Simulation summary

Task: estimate the r²SCAN+SOC result for La4Sc (R-3m) (at p = 1 GPa).
Answer: D(E) averaged from about 0.2 eV below to about 0.2 eV above E_F 1.477 states/eV per atom

Q: What does DSH give for scheelite zirconium germanate (+1.5% biaxial strain parallel to (001))?
A: The theoretical VBM–CBM gap is 6.78 eV.